First-principles data

diamond cubic silicon, complex of a substitutional Au dopant and the Cr interstitial, charge +1, spin 1, about C3v symmetry, nucleus: Si with 4 Si at 2.36 Å, 6.1 Å from the atom with the most spin, mean of 6 alike
functional: DD-PBE0 on HSE06 geometries
remark: may be spin-contaminated; the isotropic part lacks core polarization
isotropic ²⁹Si hyperfine coupling a: 6.47 MHz
axial ²⁹Si hyperfine coupling b (A∥ = a + 2b): 1.47 MHz

4H-silicon carbide (P6_3mc), Os at the Si position, 4H polytype, charge -1, spin 1/2, on the hexagonal site of Si, about Cs symmetry, nucleus: Si with 4 C at 1.85 to 1.90 Å, 3.09 Å from the atom with the most spin, mean of 2 alike
functional: r²SCAN on HSE06 geometries
remark: the isotropic part lacks core polarization
isotropic ²⁹Si hyperfine coupling a: -21.7 MHz
axial ²⁹Si hyperfine coupling b (A∥ = a + 2b): -1.55 MHz

sinoite (disilicon dinitride oxide), complex of F at the O position and F at the O position, charge -1, spin 1/2, about Cs symmetry, nucleus: Si with 3 N at 1.77 to 1.80 Å and 2 F at 1.89 to 1.91 Å, with the most spin, mean of 2 alike
functional: HSE06
remark: this charge is never the stable one; the isotropic part lacks core polarization
isotropic ²⁹Si hyperfine coupling a: -289 MHz
axial ²⁹Si hyperfine coupling b (A∥ = a + 2b): -24.3 MHz

zinc blende Si0.5Ge0.5, Au at the Si position, an ordered alloy, charge +1, spin 1, about C1 symmetry, nucleus: Si with 4 Ge at 2.38 to 2.41 Å, 3.96 Å from the atom with the most spin, mean of 2 alike
functional: DD-PBE0 on HSE06 geometries
remark: the ground state is unsure; the isotropic part lacks core polarization
isotropic ²⁹Si hyperfine coupling a: -4.94 MHz
axial ²⁹Si hyperfine coupling b (A∥ = a + 2b): -2.06 MHz

beta-silicon nitride (P6_3/m), complex of Ge at the Si position and Ge at the Si position, charge -1, spin 1/2, about C1 symmetry, nucleus: Si with 4 N at 1.66 to 1.74 Å, 3.07 Å from the atom with the most spin
functional: HSE06
remark: this charge is never the stable one; the isotropic part lacks core polarization
isotropic ²⁹Si hyperfine coupling a: -40.8 MHz
axial ²⁹Si hyperfine coupling b (A∥ = a + 2b): -4.56 MHz

quartz (silica) (P3_221), complex of Ga at the Si position and Mg at the Si position, charge 0, spin 1/2, about C1 symmetry, nucleus: Si with 4 O at 1.56 to 1.66 Å, 4.26 Å from the atom with the most spin
functional: PBEsol on HSE06 geometries
remark: the isotropic part lacks core polarization
isotropic ²⁹Si hyperfine coupling a: -1.31 MHz
axial ²⁹Si hyperfine coupling b (A∥ = a + 2b): -0.31 MHz